Computed values

Formula	Case	Theory	Relative energy of the broken-symmetry doublet (quartet = 0) [kJ mol⁻¹]
gaseous Mo(acac)3	acac: acetylacetonato	ωB97M(2)//PBE0-D3(BJ)	60.3